First-principles data

formula; space group; theory; hyperbolic spectral bandwidth Δ(ħω) [eV]; mean imaginary dielectric constant ε₂ due to interband transitions at wavelengths of 800 to 2500 nm
La2Pt5Al3; Ibam; r2SCAN; 0.00; 45
Y4PdAu3; Pmm2; r2SCAN; 0.00; 41
KLiLaTe4; P4/nmm; r2SCAN+rVV10; 1.82; 5.7
Sr2RhZn5; I4mm; r2SCAN; 0.00; 35